First-principles data

| Formula | Symmetry | Case | Functional | Remark | Result |
|---|---|---|---|---|---|
| ScNbW4 | No. 216 | - | DFT-PBEsol | - | DOS within ~0.2 eV of EF 0.397 states/eV per atom; GH 94.36 GPa; Hill-averaged Young's modulus 248.8 GPa; C11 332.1 GPa; C12 176.8 GPa; C44 107.5 GPa |
| Cd3Hg2Se5 | R3m | +0.5% biaxial strain in the (10-10) plane | DFT-r2SCAN | - | volume per atom 29 Å³ per atom |
| HfTa2C2 | No. 71 | - | PET-OMAD-S (machine-learned potential) | - | volume per atom 13 Å³ per atom |
| VRh | No. 51 | in the unit cell of CrRh | DFT-r2SCAN | - | calculated band gap Eg 0.0 eV |
| CaLuNO | No. 51 | - | DFT-r2SCAN | - | calculated direct gap Eg,dir 1.770 eV |
| CsTaOI3Br | No. 1 | - | rVV10 | doubtful | conduction-band effective mass 1.13 m₀ |
| VPb2I6 | C2/m | on the lattice of VSn2I6 | N12 | - | maximum local spin moment 2.594 μB |
| Mo3S2SeTe3 | No. 8 | P = 6 GPa | r²SCAN+D3(BJ) | - | unit-cell edge length a 12.73 angstrom; b-axis lattice constant 3.320 angstrom; lattice constant c 10.23 angstrom; theoretical density 7.526 g cm⁻³; average nearest-neighbor distance 2.493 angstrom; distance from molybdenum to the closest atom in its first coordination shell 2.368 angstrom |